Calculations on GdBeAlO4 [Pnma] with r²SCAN yield a bulk modulus B0 of 179 GPa. Calculations on α-Bi2O3 [P21/c] with HSE yield a ΔHf of -1.11 eV per atom. In experiments on Bi2O3 (P21/c), the formation enthalpy is -137.1 kcal/mol (291 K). With r²SCAN, we obtain for SrCaLaCu2ZnSi3 [Ama2] a calculated bandgap of 0.00 eV. Calculations on HfFeSn [F-43m] with r²SCAN yield a maximum local magnetic moment of 2.04 μB, a magnetization of 0.35 T, a magnitude of the spin polarization at the Fermi level of 28 % and a magnetic energy difference ΔE = E_other − EFM (lowest-energy other order) of 23 meV per magnetic atom.